First-principles data

crystal  space group  case  theory  separation of the neighboring carbon atoms pulled apart most under tensile loading to 0% strain [Å]  separation of the neighboring carbon atoms pulled apart most under tensile loading to 1.2% strain [Å]  separation of the neighboring carbon atoms pulled apart most under tensile loading to 3% strain [Å]  separation of the neighboring carbon atoms pulled apart most under tensile loading to 6% strain [Å]  separation of the neighboring carbon atoms pulled apart most under tensile loading to 9% strain [Å]  separation of the neighboring carbon atoms pulled apart most under tensile loading to 12% strain [Å]
C  Fd-3m, no. 227  strained along the (100) plane normal, no lateral cell relaxation  r²SCAN  1.541  1.547  1.556  1.572  1.588  1.605